Simulation summary

[transition-state theory on HSE06-D3(BJ)//r2SCAN+rVV10] a-TiO₂ with a surface OH coverage of 4.1 per nm², tetraisopropoxohafnium adsorbed, simulation cell cross-section 1.46 nm² (remark: not checked against measurements; one patch of a glass that a learned potential made): Arrhenius activation energy for molecular desorption (250 °C) = 2.86 eV, lg(k_des/s⁻¹), molecular desorption, T = 150 °C = -10.6, lg(k_des/s⁻¹), molecular desorption, T = 250 °C = -4.1, lg(k_des/s⁻¹), molecular desorption, T = 350 °C = 0.3, lg(k_des/s⁻¹), molecular desorption, T = 450 °C = 3.5
[transition-state theory on ωB97M-V//r2SCAN+rVV10] amorphous Si3N4 with 4.3 NH2 and 4.3 NH per nm², Mo(CO)6 adsorbed on a full inhibitor layer of acetylacetone (enol) (bound by Hacac + NH2* → C5H7O2* + NH3; 3.4 per nm²), less one molecule per cell,, 1.16 nm² cell (remark: not checked against measurements; one patch of a glass that a learned potential made; the slab has a lower form; with estimated vibrations): Arrhenius activation energy for molecular desorption (250 °C) = 0.61 eV, lg(k_des/s⁻¹), molecular desorption, T = 150 °C = 9.2, lg(k_des/s⁻¹), molecular desorption, T = 250 °C = 10.6, lg(k_des/s⁻¹), molecular desorption, T = 350 °C = 11.5
[transition-state theory on optB88-vdW//r2SCAN+rVV10] a-Al₂O₃ with a surface OH coverage of 7.2 per nm², MoO2Cl2 adsorbed on a full inhibitor layer of CF3COOH (bound by CF3COOH + OH* → C2O2F3* + H2O; 3.6 per nm²), less one molecule per cell,, simulation cell cross-section 1.11 nm² (remark: not checked against measurements; one patch of a glass that a learned potential made; the slab has a lower form; with estimated vibrations): Arrhenius activation energy for molecular desorption (400 °C) = 1.14 eV, lg(k_des/s⁻¹), molecular desorption, T = 250 °C = 7.4, lg(k_des/s⁻¹), molecular desorption, T = 400 °C = 9.9, lg(k_des/s⁻¹), molecular desorption, T = 550 °C = 11.5
[transition-state theory on HSE06-D3(BJ)//r2SCAN+rVV10] a-SiO₂ with a surface OH coverage of 4.1 per nm², MoCl5 adsorbed on a full inhibitor layer of methanesulfonic acid (bound by MeSO3H + OH* → CH3SO3* + H2O; 3.4 per nm²), less one molecule per cell,, simulation cell cross-section 1.45 nm² (remark: not checked against measurements; one patch of a glass that a learned potential made; the slab has a lower form; with estimated vibrations): Arrhenius activation energy for molecular desorption (400 °C) = 0.98 eV, lg(k_des/s⁻¹), molecular desorption, T = 250 °C = 8.7, lg(k_des/s⁻¹), molecular desorption, T = 400 °C = 10.9, lg(k_des/s⁻¹), molecular desorption, T = 550 °C = 12.2
[transition-state theory on r2SCAN+rVV10] bare Mo(110), HfCl4 adsorbed on a full inhibitor layer of 3-hexyne (bound by hexyne → C6H9* + ½ H2; 3.3 per nm²), less one molecule per cell,, 1.54 nm² cell (remark: not checked against measurements; it binds more strongly between the inhibitors; with estimated vibrations): Arrhenius activation energy for molecular desorption (250 °C) = 0.43 eV, log10(A_des / s⁻¹) for molecular desorption at 250 °C = 16.5, lg(k_des/s⁻¹), molecular desorption, T = 150 °C = 11.3, lg(k_des/s⁻¹), molecular desorption, T = 250 °C = 12.3, lg(k_des/s⁻¹), molecular desorption, T = 350 °C = 13.0
[transition-state theory on optB88-vdW//r2SCAN+rVV10] AlN(0001) with θ(NH₂) = 0.75 and θ(NH₃) = 0.25 per top-layer Al atom, MoOCl4 adsorbed, simulation cell cross-section 1.00 nm² (remark: not checked against measurements; an electron probably moves on adsorption; the adsorbed molecule is an ion; the polar slab has an unscreened field): Arrhenius activation energy for molecular desorption (250 °C) = 0.88 eV, lg(k_des/s⁻¹), molecular desorption, T = 150 °C = 6.1, lg(k_des/s⁻¹), molecular desorption, T = 250 °C = 8.1, lg(k_des/s⁻¹), molecular desorption, T = 350 °C = 9.5, lg(k_des/s⁻¹), molecular desorption, T = 450 °C = 10.4
[transition-state theory on optB88-vdW//r2SCAN+rVV10] clean W(110), (tert-butylimido)tris(dimethylamido)tantalum adsorbed on a full inhibitor layer of aniline (bound by aniline → C6H6N* + ½ H2; 2.0 per nm²), less one molecule per cell,, simulation cell cross-section 1.48 nm² (remark: not checked against measurements; with estimated vibrations): Arrhenius activation energy for molecular desorption (250 °C) = 2.19 eV, lg(k_des/s⁻¹), molecular desorption, T = 150 °C = -2.3, lg(k_des/s⁻¹), molecular desorption, T = 250 °C = 2.7, lg(k_des/s⁻¹), molecular desorption, T = 350 °C = 6.1
[transition-state theory on rev-vdW-DF2//r2SCAN+rVV10] clean Co(0001), H2O adsorbed on a full inhibitor layer of aniline (bound by aniline → C6H6N* + ½ H2; 2.0 per nm²), simulation cell cross-section 1.47 nm² (remark: r2SCAN+rVV10 missed its lab check on layers' densities and losses; includes a rearrangement of the surface): Arrhenius activation energy for molecular desorption (250 °C) = 0.37 eV, lg(k_des/s⁻¹), molecular desorption, T = 150 °C = 11.0, lg(k_des/s⁻¹), molecular desorption, T = 250 °C = 11.9, lg(k_des/s⁻¹), molecular desorption, T = 350 °C = 12.5, lg(k_des/s⁻¹), molecular desorption, T = 450 °C = 12.8
[transition-state theory on optB88-vdW//r2SCAN+rVV10] clean Ru(0001), tricarbonyl(trimethylenemethane)ruthenium adsorbed, simulation cell cross-section 1.01 nm² (remark: not checked against measurements; the adsorbed molecule has a nearly broken bond): Arrhenius activation energy for molecular desorption (250 °C) = 3.32 eV, lg(k_des/s⁻¹), molecular desorption, T = 150 °C = -20.7, lg(k_des/s⁻¹), molecular desorption, T = 250 °C = -13.1, lg(k_des/s⁻¹), molecular desorption, T = 350 °C = -8.0, lg(k_des/s⁻¹), molecular desorption, T = 450 °C = -4.3
[transition-state theory on HSE06-D3(BJ)//r2SCAN+rVV10] a-HfO₂ with a surface OH coverage of 6.7 per nm², tetrakis(dimethylamido)hafnium adsorbed on a full inhibitor layer of trimethoxy(propyl)silane (bound by Si(nPr)(OMe)3 + H* → SiC5H13O2* + CH4O; 2.5 per nm²), less one molecule per cell,, simulation cell cross-section 1.19 nm² (remark: not checked against measurements; one patch of a glass that a learned potential made; with estimated vibrations): Arrhenius activation energy for molecular desorption (250 °C) = 0.90 eV, lg(k_des/s⁻¹), molecular desorption, T = 150 °C = 8.3, lg(k_des/s⁻¹), molecular desorption, T = 250 °C = 10.4, lg(k_des/s⁻¹), molecular desorption, T = 350 °C = 11.8
[transition-state theory on ωB97M-V//r2SCAN+rVV10] a-Si₂N₂O surface with 1.7 NH₂ nm⁻², 3.4 OH nm⁻² and 3.4 NH nm⁻², methylsilane adsorbed, simulation cell cross-section 1.18 nm² (remark: not checked against measurements; one patch of a glass that a learned potential made; the slab has a lower form): Arrhenius activation energy for molecular desorption (250 °C) = 0.33 eV, lg(k_des/s⁻¹), molecular desorption, T = 150 °C = 11.1, lg(k_des/s⁻¹), molecular desorption, T = 250 °C = 11.9, lg(k_des/s⁻¹), molecular desorption, T = 350 °C = 12.4, lg(k_des/s⁻¹), molecular desorption, T = 450 °C = 12.7
[transition-state theory on optB88-vdW//r2SCAN+rVV10] clean Cu(111), isopropoxodimethylaluminium adsorbed on a full inhibitor layer of acetic acid (bound by AcOH → C2H3O2* + ½ H2; 6.7 per nm²), simulation cell cross-section 1.48 nm² (remark: not checked against measurements; the inhibitors move aside, over an unknown barrier; with estimated vibrations): Arrhenius activation energy for molecular desorption (250 °C) = 0.66 eV, lg(k_des/s⁻¹), molecular desorption, T = 150 °C = 11.0, lg(k_des/s⁻¹), molecular desorption, T = 250 °C = 12.5
[transition-state theory on r2SCAN+rVV10] 2×1-reconstructed Si(100) with both atoms of each dimer terminated by one H apiece, Mo(C6H6)2 adsorbed, simulation cell cross-section 1.18 nm² (remark: not checked against measurements; a structure isn't fully relaxed): Arrhenius activation energy for molecular desorption (250 °C) = 0.48 eV, log10(A_des / s⁻¹) for molecular desorption at 250 °C = 16.3, lg(k_des/s⁻¹), molecular desorption, T = 150 °C = 10.6, lg(k_des/s⁻¹), molecular desorption, T = 250 °C = 11.7, lg(k_des/s⁻¹), molecular desorption, T = 350 °C = 12.4, lg(k_des/s⁻¹), molecular desorption, T = 450 °C = 12.9
[transition-state theory on r2SCAN+rVV10] Cu2O(100) with 5.6 bridging OH per nm² (a model of copper's native oxide), MoCl5 adsorbed on a full inhibitor layer of butanethiol (bound by BuSH + OH* → C4H9S* + H2O; 5.6 per nm²), less one molecule per cell,, 1.43 nm² cell (remark: not checked against measurements; with estimated vibrations): Arrhenius activation energy for molecular desorption (400 °C) = 1.68 eV, log10(A_des / s⁻¹) for molecular desorption at 400 °C = 18.1, lg(k_des/s⁻¹), molecular desorption, T = 250 °C = 1.9, lg(k_des/s⁻¹), molecular desorption, T = 400 °C = 5.6, lg(k_des/s⁻¹), molecular desorption, T = 550 °C = 7.8
[transition-state theory on r2SCAN+rVV10] clean Pt(111), dicarbonyl(methylcyclopentadienyl)(nitrosyl)molybdenum adsorbed, simulation cell cross-section 1.07 nm² (remark: its electronic state is in doubt): Arrhenius activation energy for molecular desorption (250 °C) = 3.22 eV, log10(A_des / s⁻¹) for molecular desorption at 250 °C = 19.2, lg(k_des/s⁻¹), molecular desorption, T = 150 °C = -19.2, lg(k_des/s⁻¹), molecular desorption, T = 250 °C = -11.8, lg(k_des/s⁻¹), molecular desorption, T = 350 °C = -6.9, lg(k_des/s⁻¹), molecular desorption, T = 450 °C = -3.3
[transition-state theory on ωB97M-V//r2SCAN+rVV10] amorphous WO3 with 4.1 OH per nm² (a model of tungsten's native oxide), tetrakis(tert-butoxo)hafnium adsorbed, 1.46 nm² cell (remark: not checked against measurements; one patch of a glass that a learned potential made): Arrhenius activation energy for molecular desorption (250 °C) = 1.45 eV, lg(k_des/s⁻¹), molecular desorption, T = 150 °C = 3.6, lg(k_des/s⁻¹), molecular desorption, T = 250 °C = 6.9, lg(k_des/s⁻¹), molecular desorption, T = 350 °C = 9.2, lg(k_des/s⁻¹), molecular desorption, T = 450 °C = 10.8
[transition-state theory on rev-vdW-DF2//r2SCAN+rVV10] bare WC(0001), ending in W, MoCl5 adsorbed on a full inhibitor layer of aniline (bound by aniline → C6H6N* + ½ H2; 3.4 per nm²), simulation cell cross-section 0.88 nm² (remark: not checked against measurements; each molecule is taken to wait as the bound ion; the adsorbed precursor is ionized, so this holds only at about one per cell; with estimated vibrations): Arrhenius activation energy for molecular desorption (400 °C) = 1.88 eV, lg(k_des/s⁻¹), molecular desorption, T = 250 °C = -1.3, lg(k_des/s⁻¹), molecular desorption, T = 400 °C = 2.8, lg(k_des/s⁻¹), molecular desorption, T = 550 °C = 5.3